Simulation summary

silver subfluoride (Ag2F) (P-3m1), (11-20) surface, 5.9 Å film / LDA / work function φ 5.1 eV